{"compound": "LaNiSb", "space_group": "P63/mmc", "method": "PET-OMat-S (machine-learned potential)", "lowest Γ-point phonon frequency excluding acoustic modes (imaginary reported as negative) [1/cm]": 47.49}
{"compound": "CaSe", "space_group": "R3m", "method": "r²SCAN", "lowest Γ-point phonon frequency excluding acoustic modes (imaginary reported as negative) [1/cm]": 104.8, "mean phonon thermal conductivity κ_ph at a temperature of 300 K [W m⁻¹ K⁻¹]": 5.492, "κ_L (⊥ c, 300 K) [W m⁻¹ K⁻¹]": 5.797, "phonon thermal conductivity along the c-axis at room temperature [W m⁻¹ K⁻¹]": 4.881, "orientation-averaged phonon thermal conductivity at room temperature for isotopically pure material [W m⁻¹ K⁻¹]": 5.745}
{"compound": "rhombohedral ordered InP0.2Sb0.8", "space_group": "R3m", "system": "(0001)-plane biaxial strain: +3%, cell clamped out of plane", "method": "r²SCAN", "lowest Γ-point phonon frequency excluding acoustic modes (imaginary reported as negative) [1/cm]": 27.59}
{"compound": "orthorhombic In4NAs3", "space_group": "Pmm2", "method": "PBEsol", "lowest Γ-point phonon frequency excluding acoustic modes (imaginary reported as negative) [1/cm]": 43.03}